DFT (r2SCAN) run on WMo2 in P-1, #2 finished: real relative permittivity (n² − k²) at 633 nm = 4.6, imaginary dielectric function ε2(633 nm) = 31